DFT results

Calculations on Cu1 Mn1 Sr1 Te3 in Cmcm, no. 63 with r²SCAN+rVV10 yield a plasma frequency ω_p of 2.20 eV, a square root of the mean-square Fermi velocity of 3.41 ×10⁵ m/s, a ρλ of 36.6 ×10⁻¹⁶ Ω m², an ω_p,min of 1.78 eV, a maximum Drude plasma frequency of 2.39 eV and a ρ × λ (best axis) of 31.1 ×10⁻¹⁶ Ω m².